First-principles data

Q: What does DFT-LDA give for NiAs-type CrTe [P63/mmc] (spins alternating (0001) planes) (remark: doubtful: it includes the strain energy of another functional's geometry)?
A: The energy relative to the ferromagnetic start is -24.62 meV per Cr atom.

Q: What does DFT-LDA give for α-CsCrCl3 [P63/mmc] (no spin) (remark: doubtful: it includes the strain energy of another functional's geometry)?
A: The energy relative to the ferromagnetic start is 839.3 meV per Cr atom.

Task: estimate the AM05 result for CrNbN2 (chromium niobium nitride) [P4/mmm] (spin polarization neglected) (remark: doubtful: it includes the strain energy of another functional's geometry).
Answer: energy relative to the ferromagnetic start 346.6 meV per Cr atom

Task: estimate the SCAN result for CrNb3S6 (chromium niobium sulfide) [P6_322] (spins antiparallel between neighbouring (0001) planes) (remark: doubtful: it includes the strain energy of another functional's geometry).
Answer: energy relative to the ferromagnetic start 14.26 meV per Cr atom

Q: What does vdW-DF-cx give for CrTaTe4 [P2/m] (spins alternating (010) planes) (remark: doubtful: it includes the strain energy of another functional's geometry)?
A: The energy relative to the ferromagnetic start is -30.02 meV per Cr atom.

Q: What does PBE+U give for orthorhombic perovskite lanthanum chromium oxide (spins antiparallel between neighbouring (001) planes) (remark: doubtful: it includes the strain energy of another functional's geometry)?
A: The energy relative to the ferromagnetic start is -22.92 meV per Cr atom.

Task: estimate the DFT (PBE) result for Cr2CN [R-3m] (spin polarization neglected) (remark: doubtful).
Answer: energy relative to the ferromagnetic start 134.4 meV per Cr atom

Task: estimate the WC result for the Cr-Au compound CrAu4 [I4/m] (spin polarization neglected) (remark: doubtful: it includes the strain energy of another functional's geometry).
Answer: energy relative to the ferromagnetic start 1223 meV per Cr atom